{"compound": "c-Si", "system": "aluminum–nitrogen defect pair (AlSi–NSi), charge -1, spin 1/2, about Cs symmetry, nucleus: Si with 3 Si at 2.33 Å, with the most spin", "method": "DFT-HSE06", "atomic spin population (Voronoi partitioning) [electrons]": 0.533, "atomic s spin population ρs (PAW sphere) [electrons]": 0.033, "integrated p spin density inside the atomic PAW sphere [electrons]": 0.184, "d contribution to the site's PAW-sphere spin magnetisation [electrons]": -0.002}
{"compound": "4H-SiC", "space_group": "P63mc", "system": "W on Si's site, 4H polytype, charge 0, spin 1, on the quasi-cubic site of Si, about C3v symmetry, nucleus: Si with 4 C at 1.87 to 1.89 Å, 3.13 Å from the atom with the most spin, mean of 6 alike", "method": "DD-PBE0 on HSE06 geometries", "atomic spin population (Voronoi partitioning) [electrons]": 0.022}
{"compound": "monoclinic HfO2", "space_group": "P21/c", "system": "C on O's site next to Si on Hf's site, charge +3, spin 1/2, on the O site with 3 Hf at a mean 2.08 Å, about C1 symmetry, nucleus: Hf with 7 O at 2.04 to 2.42 Å, 3.2 Å from the atom with the most spin", "method": "r²SCAN on HSE06 geometries", "atomic spin population (Voronoi partitioning) [electrons]": 0.015}
{"compound": "alpha-quartz SiO2", "space_group": "P3221, #154", "system": "interstitial nitrogen (N_{i}), charge -2, spin 1/2, about C1 symmetry, nucleus: Si with 4 O at 1.68 to 1.76 Å and 1 N at 1.73 Å, 1.73 Å from the atom with the most spin", "method": "DFT-HSE06", "remark": "this charge is never the stable one", "atomic spin population (Voronoi partitioning) [electrons]": -0.001, "atomic s spin population ρs (PAW sphere) [electrons]": -0.004, "integrated p spin density inside the atomic PAW sphere [electrons]": -0.001, "d contribution to the site's PAW-sphere spin magnetisation [electrons]": 0.005}